DFT results

Calculations on CuBe4O5 (space group C2) with HSE06, on the structure from r²SCAN+U yield an ion-clamped dielectric constant of 3.54.